According to r2SCAN+rVV10, polar Pca2₁ HfO₂ containing Al on 6.25% of cation sites together with compensating O-site vacancies on 1.56% of O sites (film orientation (001), -3% biaxial strain, Hf₃₀Al₂O₆₃ simulation cell, one quasi-random structure) has a mean net Bader charge of Al of 2.60 e, a mean net Bader charge of Hf of 2.72 e and a mean net Bader charge of O of -1.38 e.
According to ωB97M-V//ωB97X-D3(BJ), the gas-phase ion-pair formation e⁻ + AsCl → As⁺ + Cl⁻ + e⁻ (remark: not checked against measurements; an atom's spin-orbit lowering may be too small) has an Eth (thermochemical, 0 K) of 9.20 eV.